Task: estimate the r²SCAN result for AlZnLa₄ in C2/m.
Answer: elastic tensor component C11 52.1 GPa, elastic tensor component C12 27.1 GPa, elastic tensor component C13 21.1 GPa, elastic tensor component C22 61.1 GPa, elastic tensor component C23 28.1 GPa and elastic tensor component C33 67.1 GPa

Q: What does r2SCAN+U give for MgMnV2O6 in Cm?
A: The elastic tensor component C44 is 79.5 GPa, the elastic tensor component C55 is 36.5 GPa, the elastic tensor component C66 is 34.2 GPa, the elastic tensor component C15 is -17.6 GPa, the elastic tensor component C25 is -6.9 GPa and the elastic tensor component C35 is -28.2 GPa.

Task: estimate the r2SCAN+rVV10 result for AgAuS in P21/m.
Answer: elastic tensor component C46 -3.2 GPa

Task: estimate the r²SCAN result for Ag₄Ca₂Ba in Immm.
Answer: elastic tensor component C44 20.1 GPa, elastic tensor component C55 15.7 GPa and elastic tensor component C66 21.3 GPa